r²SCAN on r²SCAN+rVV10 geometries predicts that a surface O atom (bonded to Hf, and to Si of the adsorbate; accepting an H bond from O; level with the adsorbate-free surface's top heavy atom) beside the adsorbed product of the step O-H* + SiMe2(NMe2)2 → O-SiMe2(NMe2)* + HNMe2 on hydroxylated m-HfO2(-111) slab with 2.3 singly coordinated and 2.3 bridge-bonded OH groups per nm² of surface (coverage 0.76 × 10¹⁴ cm⁻²) (remark: the product may have lower forms) has a Bader charge of O (ground state) of -1.49 e and a Bader charge of O (with the core hole, counting its charge) of -0.86 e.